| compound | space group | system | functional | remark | result |
|---|---|---|---|---|---|
| Ge2 Hf1 O8 Si1 | C2/m, #12 | point defect Si_Ge[0], pure-element reservoirs, 24-atom supercell | r²SCAN | - | defect formation enthalpy ΔHf -2.7 eV |
| Br6 Li3 Lu1 | C2, #5 | point defect Va_Lu[0], pure-element reservoirs, 50-atom supercell | PBEsol | - | defect formation enthalpy ΔHf 10.1 eV |
| In2 Mg6 Pt1 | P31m, #157 | - | HSE12 | - | density of electronic states g(E) within roughly 0.4 eV on either side of the Fermi level 0.296 states/eV per atom |
| Ag1 Zr4 | I4/mmm, #139 | point defect Au_Ag, 1 out of 5 | HSE03 | - | density of electronic states g(E) within roughly 0.4 eV on either side of the Fermi level 0.875 states/eV per atom |
| Ag3 Hf1 | P4/nmm, #129 | (100) surface, t_film = 8.0 Å | HSE06 | - | vacuum work function 3.6 eV |
| In3 Sc12 Sn1 | P4/mmm, #123 | point defect Ga_In (site 1 of 2), 1 out of 6 | HSE06 | doubtful: the average over energy may be far from the value at the Fermi level itself, and can even change the other way | density of electronic states g(E) within roughly 0.4 eV on either side of the Fermi level 1.251 states/eV per atom |
| Ge1 P4 Si1 Zn2 | I-4, #82 | - | AK13 | - | direction-averaged hole mass mh (harmonic mean) 0.383 m_0 |
| Ti3Sn | I4/mmm | Mg substituting for Ti (site 1 of 2), 1 in 27 | HSE06 | - | density of electronic states g(E) within roughly 0.4 eV on either side of the Fermi level 0.650 states/eV per atom |